AM05 predicts that monoclinic Ca2In3Sn in Cm (remark: doubtful: it includes the strain energy of another functional's geometry) has a formation energy per atom of -0.43 eV/atom. r2SCAN gives Ir2Te in P63/mmc a lowest ω_opt(Γ) (< 0 if imaginary) of 54.81 cm^-1. PBEsol gives rhombohedral Al5B2P2As5 in R3m an atomic volume of 19.5 A^3/atom. PBEsol gives tetragonal LaSb2O4I in P4/mmm a K0 of 72 GPa. r2SCAN predicts that chalcopyrite AgGaS2 in I-42d has a formation energy per atom of -0.64 eV/atom. In the lab, it shows a formation enthalpy of -302.8 kJ/mol, or -0.7846 eV/atom (298 K, EMF). SevenNet-l3i5+D3(BJ) (machine-learned potential) gives monoclinic niobium oxydiiodide in C2 a highest Γ-point phonon frequency of the simulation cell of 392.7 cm^-1. WC gives tetragonal TiNiSi4 in P4/mmm a theoretical band-gap energy of 0.00 eV. PBEsol predicts that Al5P4Sb in R3m (on the lattice of Al5As4Sb) (remark: without LO-TO splitting) has a highest optical phonon frequency at Γ of 416 cm^-1.